Calculated properties

We ran HSE06 on Au₄Ge [I4/m, No. 87] and found that its near-Fermi-level density of states (DOS, window half-width ≈ 0.2 eV) is 0.275 states/eV per atom, its shear modulus (VRH average) is 19.59 GPa, its Young's modulus E in the Hill approximation is 55.91 GPa, its second-order elastic constant C11 is 149.3 GPa, its second-order elastic constant C12 is 119.0 GPa and its second-order elastic constant C13 is 119.1 GPa. When YNiIn [P-62m] (+1% biaxial strain in the (10-10) plane) is calculated with OFR2, the near-Fermi-level density of states (DOS, window half-width ≈ 0.2 eV) is 0.807 states/eV per atom. When Rh7Sn3 [C2/m] is calculated with revTPSS, the near-Fermi-level density of states (DOS, window half-width ≈ 0.2 eV) is 0.622 states/eV per atom. When Al₄Hf₂Y [I4/mmm, No. 139] (biaxial ε_∥ = +1.6%, (001) plane) is calculated with LDA, the near-Fermi-level density of states (DOS, window half-width ≈ 0.2 eV) is 0.875 states/eV per atom. We ran BEEF-vdW on GeTiS2Te2 [P-3m1] and found that its near-Fermi-level density of states (DOS, window half-width ≈ 0.2 eV) is 0.359 states/eV per atom. We ran optB88-vdW on Al₅Ni₂Hf [I4/mmm, No. 139] (-4.5% (001) biaxial strain, out-of-plane dimension fixed) and found that its near-Fermi-level density of states (DOS, window half-width ≈ 0.2 eV) is 0.260 states/eV per atom, its elastic strain energy is 58.17 meV atom⁻¹ and its average of the two in-plane principal stresses (tension taken as positive) is -16.08 GPa. When ordered Sn₀.₅Ge₀.₅Pb₃ [Pmm2, No. 25] (under an applied pressure of 1 GPa) is calculated with LDA, the near-Fermi-level density of states (DOS, window half-width ≈ 0.2 eV) is 0.265 states/eV per atom. When Pt₃RuZr₂Si₄ [P4̄m2, No. 115] (under an applied pressure of 10 GPa) is calculated with MS-PBEl, the near-Fermi-level density of states (DOS, window half-width ≈ 0.2 eV) is 0.332 states/eV per atom. We ran PBEsol on Ga₅Cu₃Ru [I4̄m2, No. 119] and found that its near-Fermi-level density of states (DOS, window half-width ≈ 0.2 eV) is 0.442 states/eV per atom. We ran HSE06 on Al₃WCo₂ [P4̄m2, No. 115] and found that its near-Fermi-level density of states (DOS, window half-width ≈ 0.2 eV) is 0.603 states/eV per atom. When SnIn₂Ag₂Sb [R3m, No. 160] is calculated with r2SCAN, the near-Fermi-level density of states (DOS, window half-width ≈ 0.2 eV) is 0.374 states/eV per atom, the shear modulus (VRH average) is 11.39 GPa, the Young's modulus E in the Hill approximation is 32.11 GPa, the second-order elastic constant C11 is 76.85 GPa, the second-order elastic constant C12 is 50.36 GPa and the second-order elastic constant C13 is 52.81 GPa. We ran r2SCAN on V₃WP₄ [Pm, No. 6] and found that its near-Fermi-level density of states (DOS, window half-width ≈ 0.2 eV) is 0.459 states/eV per atom. When L12 AgPt₃ [Pm3̄m, No. 221] (ε_[110] = -0.5%, uniaxial) is calculated with SCAN (remark: doubtful), the near-Fermi-level density of states (DOS, window half-width ≈ 0.2 eV) is 0.857 states/eV per atom. When BiHfCa₂O₆ [R3, No. 146] (ε_[11̄00] = +3%, uniaxial) is calculated with r2SCAN, the near-Fermi-level density of states (DOS, window half-width ≈ 0.2 eV) is 0.369 states/eV per atom, the elastic strain energy is 6.538 meV atom⁻¹ and the uniaxial tensile stress (negative in compression) is 5.125 GPa. We ran MS1 on Cr4Cu2CN [Pmm2] (+1.5% uniaxial strain along [001]) (remark: doubtful) and found that its near-Fermi-level density of states (DOS, window half-width ≈ 0.2 eV) is 0.541 states/eV per atom, its spin polarisation near the Fermi level is 23.58 % and its maximum spin magnetic moment on a single atom is 2.571 μ_B. When InAlS3 [Pm-3m] is calculated with LDA (remark: doubtful), the near-Fermi-level density of states (DOS, window half-width ≈ 0.2 eV) is 0.973 states/eV per atom. When LaIrSbO6 [P312] (-3% biaxial strain in the (0001) plane) is calculated with r2SCAN, the near-Fermi-level density of states (DOS, window half-width ≈ 0.2 eV) is 0.538 states/eV per atom, the spin polarisation near the Fermi level is -99.44 %, the maximum spin magnetic moment on a single atom is 0.643 μ_B, the elastic strain energy is 21.60 meV atom⁻¹ and the average of the two in-plane principal stresses (tension taken as positive) is -7.910 GPa. We ran PBEsol on Zr2TaNbGe2 [Immm] (+2.4% biaxial strain in the (001) plane) (remark: doubtful: the average over energy may be far from the value at the Fermi level itself, and can even change the other way) and found that its near-Fermi-level density of states (DOS, window half-width ≈ 0.2 eV) is 0.512 states/eV per atom. When Cu₂Pt₃Ba [P6/mmm, No. 191] is calculated with HSE06, the near-Fermi-level density of states (DOS, window half-width ≈ 0.2 eV) is 0.215 states/eV per atom, the shear modulus (VRH average) is 61.57 GPa, the Young's modulus E in the Hill approximation is 159.4 GPa, the second-order elastic constant C11 is 216.3 GPa, the second-order elastic constant C12 is 91.13 GPa and the second-order elastic constant C13 is 79.25 GPa. When Pd₄TiMg [Cmmm, No. 65] is calculated with r2SCAN, the near-Fermi-level density of states (DOS, window half-width ≈ 0.2 eV) is 0.562 states/eV per atom. We ran LDA+U on NiMoO3 [R-3] (remark: doubtful) and found that its near-Fermi-level density of states (DOS, window half-width ≈ 0.2 eV) is 0.351 states/eV per atom, its spin polarisation near the Fermi level is 50.94 % and its maximum spin magnetic moment on a single atom is 1.579 μ_B. When GaAgMgBa [R3m, No. 160] (under an applied pressure of 1.5 GPa) is calculated with v2-sregTM, the near-Fermi-level density of states (DOS, window half-width ≈ 0.2 eV) is 0.661 states/eV per atom and the Fermi velocity averaged over the Fermi surface is 3.404 10⁵ m/s. When Al₄CuScGe₂ [R3̄m, No. 166] is calculated with HISS, the near-Fermi-level density of states (DOS, window half-width ≈ 0.2 eV) is 0.140 states/eV per atom. When PbSiGe₂ [Pmm2, No. 25] (+1.5% (001) biaxial strain, out-of-plane dimension fixed) is calculated with LAK, the near-Fermi-level density of states (DOS, window half-width ≈ 0.2 eV) is 0.049 states/eV per atom.